When triclinic FeMgO8P2Sr (P-1) is calculated with HSE06, the largest magnitude of the magnetisation integrated over one Fe-centred atomic sphere is 3.40 μB. When Sr2UVO6 (P21/c) is calculated with HSE06, the largest magnitude of the magnetisation integrated over one V-centred atomic sphere is 1.53 μB and the largest magnitude of the magnetisation integrated over one U-centred atomic sphere is 0.86 μB. When trigonal Cl6CrInV (P312) is calculated with HSE06, the largest magnitude of the magnetisation integrated over one Cr-centred atomic sphere is 2.82 μB and the largest magnitude of the magnetisation integrated over one V-centred atomic sphere is 2.48 μB. We ran HSE06 on DyMnO3 (Pnma) (remark: 4f moments left out) and found that its largest magnitude of the magnetisation integrated over one Mn-centred atomic sphere is 3.32 μB. When RaCoF4 (P21) is calculated with HSE06, the largest magnitude of the magnetisation integrated over one Co-centred atomic sphere is 2.62 μB. When orthorhombic copper metagermanate (Pbam) is calculated with HSE06, the largest magnitude of the magnetisation integrated over one Cu-centred atomic sphere is 0.77 μB and the largest magnitude of the magnetisation integrated over one O-centred atomic sphere is 0.11 μB. We ran HSE06 on BaMgMoF7 (P21/c) and found that its largest magnitude of the magnetisation integrated over one Mo-centred atomic sphere is 1.71 μB. When trigonal CrLaO6Se (P-31c) is calculated with HSE06, the largest magnitude of the magnetisation integrated over one Cr-centred atomic sphere is 2.41 μB. When trigonal BaIrNiO6 (P312) is calculated with HSE06, the largest magnitude of the magnetisation integrated over one Ir-centred atomic sphere is 1.16 μB and the largest magnitude of the magnetisation integrated over one O-centred atomic sphere is 0.22 μB. We ran HSE06 on Mg2Mn3O8 (R-3m) and found that its largest magnitude of the magnetisation integrated over one Mn-centred atomic sphere is 2.65 μB. When monoclinic F7VY (P21/c) is calculated with HSE06, the largest magnitude of the magnetisation integrated over one V-centred atomic sphere is 0.77 μB. When rhombohedral NbS8Zr3 (R-3m) is calculated with HSE06, the largest magnitude of the magnetisation integrated over one Nb-centred atomic sphere is 0.45 μB. We ran HSE06 on tetragonal Cs2F6MnRb (I4/m) and found that its largest magnitude of the magnetisation integrated over one Mn-centred atomic sphere is 3.31 μB. When triclinic F9Fe10O11 (P1) is calculated with HSE06, the largest magnitude of the magnetisation integrated over one Fe-centred atomic sphere is 3.94 μB and the largest magnitude of the magnetisation integrated over one O-centred atomic sphere is 0.12 μB. We ran HSE06 on trigonal LaO6TiU (P-31c) and found that its largest magnitude of the magnetisation integrated over one U-centred atomic sphere is 0.88 μB. When monoclinic CeNa2O4V (P2/m) is calculated with HSE06, the largest magnitude of the magnetisation integrated over one V-centred atomic sphere is 2.14 μB.